{"formula": "Mg2TaN3", "sg": "Cmc21", "xc": "DFT-r2SCAN", "flatness of the equilibrium crystal shape": 1.35, "Wulff area fraction of the main facet family [%]": 36, "Wulff-shape surface energy Σγ_hkl A_hkl/ΣA_hkl [J/m²]": 1.78}